r2SCAN meta-GGA gives a free-standing 1.16 nm thick (100) film of Ta (Im-3m) (7 atomic layers, 300 K, current along [001]) (remark: not checked against measurements) a Sharvin conductance per width G_Sh/W at a Fermi-level offset of -0.2 eV of 18.0 G₀/nm, a Sharvin conductance per width G_Sh/W at a Fermi-level offset of -0.1 eV of 16.9 G₀/nm, a Sharvin conductance per width G_Sh/W at a Fermi-level offset of +0.1 eV of 13.0 G₀/nm and a Sharvin conductance per width G_Sh/W at a Fermi-level offset of +0.2 eV of 12.2 G₀/nm.
rev-vdW-DF2 predicts that Ni(C5H5)2(cr) (molecular crystal, SG P21/c, 2 f.u./primitive cell, disordered structure treated as ordered) (remark: this method missed its lab check on differences between like compounds; probably too high, as the crystal has no thermal expansion or disorder) has a S_gas − S_solid at 298 K and 1 bar of 180 J/(mol K).
r2SCAN meta-GGA gives a substitutional Cr impurity at the Zr site in ordered Hf0.5Zr0.5O2 (#4) (chemically ordered alloy) (remark: this charge state isn't settled) a Cr local moment for q = +1 (PAW sphere) of 1.12 μB, a Cr local moment for q = 0 (PAW sphere) of 1.92 μB, a Cr local moment for q = -1 (PAW sphere) of 2.66 μB, a Cr local moment for q = -2 (PAW sphere) of 3.35 μB and a Cr local moment for q = -4 (PAW sphere) of 3.39 μB.
r2SCAN+rVV10 gives the reaction MoO2(acac)2 → C10H13MoO6* + H* (by C-H scission; MoO2(acac)2 = bis(acetylacetonato)dioxomolybdenum) at a full inhibitor layer of bis(dimethylamino)dimethylsilane (bound by SiMe2(NMe2)2 → SiC6H17N2* + ½ H2; 2.0 per nm²) on bare molybdenum(110) (lateral cell area: 1.54 nm²) (remark: not checked against measurements; the inhibitors move aside, over an unknown barrier) an apparent barrier (transition state vs. separated reactants) of -0.18 eV and a ΔE_TS = E_TS(with inhibitor) − E_TS(without inhibitor), best site on each surface of 6.35 eV.